Relaxed structures from a DFT study of Ir(hfac)(CO)2 adsorbed on Ir(211) precovered with 1.1 hfac per nm²

They can include metastable forms and reference structures, such as a clean host or a free molecule. Learned potentials proposed many of the starting structures, and made any amorphous part.

A slab (C17F18H3Ir121O8), relaxed in rev-vdW-DF2 with the first 60 atoms held:
167
Lattice="13.643 0 0 -2.7286 13.3674 0 0 0 27.5" pbc="T T F"
Ir 6.822 0 6
Ir -0.273 1.337 6
Ir 6.276 2.674 6
Ir -0.819 4.01 6
Ir 5.73 5.347 6
Ir -1.364 6.684 6
Ir 5.184 8.02 6
Ir -1.91 9.357 6
Ir 4.639 10.694 6
Ir -2.456 12.031 6
Ir 2.183 0.446 6.788
Ir 8.732 1.782 6.788
Ir 1.637 3.119 6.788
Ir 8.186 4.456 6.788
Ir 1.091 5.792 6.788
Ir 7.64 7.129 6.788
Ir 0.546 8.466 6.788
Ir 7.094 9.803 6.788
Ir 0 11.139 6.788
Ir 6.549 12.476 6.788
Ir 11.187 0.891 7.575
Ir 4.093 2.228 7.575
Ir 10.642 3.565 7.575
Ir 3.547 4.901 7.575
Ir 10.096 6.238 7.575
Ir 3.002 7.575 7.575
Ir 9.55 8.912 7.575
Ir 2.456 10.248 7.575
Ir 9.004 11.585 7.575
Ir 1.91 12.922 7.575
Ir 0 0 8.363
Ir 6.549 1.337 8.363
Ir -0.546 2.674 8.363
Ir 6.003 4.01 8.363
Ir -1.091 5.347 8.363
Ir 5.457 6.684 8.363
Ir -1.637 8.02 8.363
Ir 4.912 9.357 8.363
Ir -2.183 10.694 8.363
Ir 4.366 12.031 8.363
Ir 9.004 0.446 9.151
Ir 1.91 1.782 9.151
Ir 8.459 3.119 9.151
Ir 1.364 4.456 9.151
Ir 7.913 5.792 9.151
Ir 0.819 7.129 9.151
Ir 7.367 8.466 9.151
Ir 0.273 9.803 9.151
Ir 6.822 11.139 9.151
Ir -0.273 12.476 9.151
Ir 4.366 0.891 9.938
Ir 10.914 2.228 9.938
Ir 3.82 3.565 9.938
Ir 10.369 4.901 9.938
Ir 3.274 6.238 9.938
Ir 9.823 7.575 9.938
Ir 2.729 8.912 9.938
Ir 9.277 10.248 9.938
Ir 2.183 11.585 9.938
Ir 8.732 12.922 9.938
Ir 13.344 1.327 10.719
Ir 6.246 2.661 10.721
Ir 12.8 4.008 10.713
Ir 5.704 5.342 10.713
Ir 12.255 6.679 10.707
Ir 5.154 8.022 10.722
Ir 11.704 9.345 10.696
Ir 4.612 10.688 10.718
Ir 11.158 12.033 10.711
Ir 4.076 13.363 10.708
Ir 1.611 3.116 11.449
Ir 2.159 0.445 11.466
Ir 8.707 1.775 11.461
Ir 8.154 4.448 11.457
Ir 1.072 5.799 11.451
Ir 7.612 7.129 11.454
Ir 0.516 8.473 11.482
Ir 7.066 9.796 11.462
Ir -0.026 11.126 11.457
Ir 6.511 12.47 11.472
Ir 11.191 0.92 12.314
Ir 4.106 2.228 12.326
Ir 10.647 3.574 12.301
Ir 3.552 4.902 12.266
Ir 10.097 6.231 12.268
Ir 3.006 7.592 12.307
Ir 9.562 8.891 12.304
Ir 2.445 10.235 12.338
Ir 8.999 11.598 12.253
Ir 1.924 12.922 12.28
Ir 11.456 10.692 13.013
Ir 6.55 1.317 13.127
Ir -0.546 2.684 13.121
Ir 6.018 4.004 13.124
Ir -1.078 5.357 13.116
Ir 5.459 6.679 13.101
Ir 11.992 8.022 13.079
Ir 4.928 9.356 13.136
Ir 4.36 12.019 13.13
Ir 0.019 0.034 13.201
Ir 8.992 0.429 13.787
Ir 1.883 1.838 13.776
Ir 8.416 3.084 13.765
Ir 1.318 4.46 13.757
Ir 7.867 5.799 13.757
Ir 0.769 7.134 13.765
Ir 7.378 8.466 13.79
Ir 6.818 11.131 13.795
Ir -0.295 12.492 13.757
Ir 0.201 9.813 13.92
Ir 8.675 12.899 14.526
Ir 4.264 0.897 14.624
Ir 10.841 2.209 14.557
Ir 3.735 3.59 14.554
Ir 10.296 4.889 14.554
Ir 3.212 6.23 14.563
Ir 9.733 7.535 14.577
Ir 2.666 8.879 14.565
Ir 9.171 10.246 14.599
Ir 2.128 11.611 14.56
Ir -2.276 11.607 15.376
C -0.794 10.07 15.704
O 4.143 4.232 16.418
C 4.032 5.584 16.412
C 10.797 5.774 16.404
O 10.396 7.07 16.412
F 6.413 5.734 16.542
C 10.055 10.639 16.5
O 2.042 12.014 16.517
C 2.101 13.363 16.546
O 10.552 2.436 16.599
C 9.75 4.726 16.604
C 2.682 6.184 16.611
F -0.58 6.513 16.579
O 2.532 8.603 16.611
F 4.489 13.234 16.635
C 3.671 0.86 16.752
O -0.655 9.564 16.759
O -0.887 12.658 16.775
F 12.687 4.382 16.907
H 8.796 5.167 16.918
H 1.947 5.434 16.928
F 5.279 7.575 16.894
C 2.297 0.435 16.954
F 0.074 1.322 17.037
F 6.324 1.831 17.003
C 12.168 5.622 17.068
C 5.261 6.234 17.051
C 6.15 0.496 17.163
H 3.9 1.847 17.166
C 9.975 3.4 17.161
C 2.444 7.502 17.203
F 1.694 2.765 17.308
C 1.311 1.488 17.538
O 9.709 10.302 17.57
F 12.06 5.85 18.396
F 5.271 5.972 18.379
F 6.143 0.246 18.494
C 9.424 3.097 18.572
C 2.04 7.594 18.692
F 9.244 1.784 18.761
F 8.242 3.726 18.764
F 1.252 1.313 18.879
F 1.169 8.582 18.912
F 1.496 6.43 19.11
F 3.152 7.825 19.428
F 10.297 3.553 19.5

A slab (C17F18H3Ir121O8), relaxed in rev-vdW-DF2 with the first 60 atoms held:
167
Lattice="13.643 0 0 -2.7286 13.3674 0 0 0 35" pbc="T T F"
Ir 6.822 0 6
Ir -0.273 1.337 6
Ir 6.276 2.674 6
Ir -0.819 4.01 6
Ir 5.73 5.347 6
Ir -1.364 6.684 6
Ir 5.184 8.02 6
Ir -1.91 9.357 6
Ir 4.639 10.694 6
Ir -2.456 12.031 6
Ir 2.183 0.446 6.788
Ir 8.732 1.782 6.788
Ir 1.637 3.119 6.788
Ir 8.186 4.456 6.788
Ir 1.091 5.792 6.788
Ir 7.64 7.129 6.788
Ir 0.546 8.466 6.788
Ir 7.094 9.803 6.788
Ir 0 11.139 6.788
Ir 6.549 12.476 6.788
Ir 11.187 0.891 7.575
Ir 4.093 2.228 7.575
Ir 10.642 3.565 7.575
Ir 3.547 4.901 7.575
Ir 10.096 6.238 7.575
Ir 3.002 7.575 7.575
Ir 9.55 8.912 7.575
Ir 2.456 10.248 7.575
Ir 9.004 11.585 7.575
Ir 1.91 12.922 7.575
Ir 0 0 8.363
Ir 6.549 1.337 8.363
Ir -0.546 2.674 8.363
Ir 6.003 4.01 8.363
Ir -1.091 5.347 8.363
Ir 5.457 6.684 8.363
Ir -1.637 8.02 8.363
Ir 4.912 9.357 8.363
Ir -2.183 10.694 8.363
Ir 4.366 12.031 8.363
Ir 9.004 0.446 9.151
Ir 1.91 1.782 9.151
Ir 8.459 3.119 9.151
Ir 1.364 4.456 9.151
Ir 7.913 5.792 9.151
Ir 0.819 7.129 9.151
Ir 7.367 8.466 9.151
Ir 0.273 9.803 9.151
Ir 6.822 11.139 9.151
Ir -0.273 12.476 9.151
Ir 4.366 0.891 9.938
Ir 10.914 2.228 9.938
Ir 3.82 3.565 9.938
Ir 10.369 4.901 9.938
Ir 3.274 6.238 9.938
Ir 9.823 7.575 9.938
Ir 2.729 8.912 9.938
Ir 9.277 10.248 9.938
Ir 2.183 11.585 9.938
Ir 8.732 12.922 9.938
Ir 13.343 1.332 10.72
Ir 6.248 2.669 10.717
Ir 12.794 4.001 10.721
Ir 5.7 5.338 10.722
Ir 12.253 6.676 10.719
Ir 5.161 8.011 10.717
Ir 11.709 9.349 10.717
Ir 4.613 10.688 10.715
Ir 11.153 12.03 10.718
Ir 4.061 13.366 10.718
Ir 7.069 9.795 11.448
Ir 2.152 0.434 11.457
Ir 8.699 1.779 11.455
Ir 1.603 3.115 11.455
Ir 8.152 4.452 11.456
Ir 1.059 5.788 11.458
Ir 7.614 7.121 11.454
Ir 0.527 8.459 11.451
Ir -0.039 11.13 11.454
Ir 6.512 12.465 11.458
Ir 11.191 0.898 12.264
Ir 4.094 2.232 12.262
Ir 10.635 3.604 12.303
Ir 3.542 4.936 12.3
Ir 10.098 6.246 12.304
Ir 3.008 7.58 12.299
Ir 9.553 8.909 12.265
Ir 2.461 10.245 12.264
Ir 9.022 11.563 12.296
Ir 1.926 12.895 12.299
Ir 6.547 1.335 13.139
Ir 13.093 2.674 13.144
Ir 5.988 4.004 13.141
Ir 12.547 5.345 13.134
Ir 5.469 6.693 13.146
Ir -1.622 8.028 13.127
Ir 4.918 9.366 13.113
Ir 11.456 10.7 13.117
Ir 4.37 12.031 13.113
Ir -2.724 13.365 13.136
Ir 8.975 0.442 13.777
Ir 1.876 1.777 13.775
Ir 8.429 3.107 13.778
Ir 1.34 4.445 13.78
Ir 7.863 5.763 13.766
Ir 0.773 7.102 13.764
Ir 7.32 8.472 13.759
Ir 0.232 9.807 13.76
Ir 6.832 11.135 13.779
Ir -0.266 12.469 13.788
Ir 4.256 0.901 14.505
Ir 10.813 2.183 14.502
Ir 3.721 3.515 14.502
Ir 2.655 8.903 14.548
Ir 8.625 12.933 14.506
Ir 10.291 4.873 14.561
Ir 3.209 6.211 14.553
Ir 9.745 7.568 14.556
Ir 9.185 10.239 14.579
Ir 2.1 11.573 14.583
C 10.207 8.467 16.411
C 3.192 9.775 16.382
O 9.785 9.756 16.433
O 2.812 11.075 16.398
O 10.025 5.117 16.611
O 2.928 6.454 16.59
C 9.184 7.395 16.593
C 2.123 8.747 16.607
F -1.203 9.275 16.629
F 5.452 10.512 16.623
F 5.092 8.361 16.803
F 12.143 7.119 16.873
H 8.216 7.812 16.906
H 1.19 9.216 16.94
C 4.566 9.588 17.039
C 2.321 7.415 17.138
C 11.578 8.334 17.077
C 9.448 6.083 17.168
F 7.513 5.571 18.417
F 0.999 5.88 18.39
F 11.458 8.504 18.416
F 4.447 9.717 18.386
C 1.686 7.031 18.489
C 8.849 5.789 18.558
F 0.845 7.989 18.938
F 9.399 4.711 19.124
F 1.806 11.029 19.347
F 9.006 6.846 19.383
F 2.66 6.864 19.416
C 1.997 11.244 20.675
F 2.909 12.217 20.813
O 7.319 9.251 20.874
F 0.826 11.68 21.189
C 6.334 8.806 21.276
O 3.718 9.744 21.26
C 2.462 9.935 21.341
Ir 4.746 8.095 21.885
C 1.498 9.087 21.887
H 0.457 9.398 21.873
F 0.549 5.888 22.003
C 5.668 6.597 22.439
C 1.821 7.836 22.41
O 2.974 7.302 22.518
O 6.237 5.654 22.78
C 0.69 6.906 22.884
F -0.496 7.547 22.968
F 0.97 6.38 24.091
